DFT results

Formula	Symmetry	Method	Heat of formation [eV per atom]	observed
C2Hf2N2ScZr	P2_1/m	r2SCAN	-1.60	-
GeMgO3	P-31c	r2SCAN	-2.30	GeMgO3 (phase not stated): formation enthalpy -1208.3 kJ/mol (298 K)
As2CsPTh2	P-3m1	r2SCAN	-1.33	-
LuN2Zr	Pmma	PBEsol	-1.94	-